Simulation summary

elementary step Ti(CH3)(NH)Cl3* + H* → Ti(NH)Cl3* + CH4* on N/Ti-terminated TiN(100) / r2SCAN+rVV10//rev-vdW-DF2 (remark: this method puts whole depositions too far uphill) / reaction energy at infinite separation of the adsorbed species: -1.34 eV